Formula, Case, Functional, Remark, Quadrupole coupling C_Q of ¹⁷O [MHz], Field-gradient asymmetry η
"InGaZnO4 (amorphous, low density, 5.53 g/cm³)", "O atom (neighbours Ga at 1.85 Å (which has 4 O), Ga at 1.87 Å (4 O), In at 2.21 Å (5 O); 2.94 Å from the defect) at an O vacancy (charge 0; the missing O was bonded to 2 In and 1 Ga; nearest metals Ga at 1.8 Å, In at 1.8 Å, In at 2.7 Å, Ga at 2.9 Å and Zn at 3.3 Å)", r2SCAN, such values missed their lab check; a learned potential made the glass, 4.82, 0.69